Calculated properties

With DFT (r2SCAN), we obtain for Mn₃FeGe₂ (space group Ibam, No. 72) a largest atomic moment of 3.72 μB, a magnetisation of 0.00 T, a size of the spin polarisation at Fermi level of 0.00 % and a lead of parallel spins over the best other order of -18 meV per magnetic atom.